Calculated properties

[HSE06 hybrid DFT] Lu3(PO4)F6 in C222: theoretical direct band gap = 7.48 eV
[r2SCAN meta-GGA] La-In compound La3In in Pmmn: density ρ = 6.72 g cm⁻³, decomposition energy (negative if stable) = 19 meV atom⁻¹, cohesive energy E_c = 3.92 eV/atom, DOS at E_F = 1.02 per eV per atom
[r2SCAN meta-GGA] NaMgI3 (sodium magnesium iodide) in C2/m: ΔH_f = -1.29 eV/atom
[r2SCAN+U] Cd2Ga3CrO8 (cadmium gallium chromium oxide) in R-3m: net spin moment = 0.00 μ_B/atom
[r2SCAN meta-GGA] LiCaMgSiN3 in C2/m: ΔH_f = -1.20 eV/atom
[DFT (PBE)] ReO3 in Pnma: density ρ = 7.86 g cm⁻³, decomposition energy (negative if stable) = 430 meV atom⁻¹, cohesive energy E_c = 5.54 eV/atom, DOS at E_F = 0.48 per eV per atom; vs measured: ReO3 (Pm-3m): density 7.43 g/cm³
[r2SCAN meta-GGA] KNa2BrF2 in P4/mmm: net spin moment = 0.00 μ_B/atom
[r2SCAN meta-GGA] lanthanum vanadate in P6222: theoretical direct band gap = 3.80 eV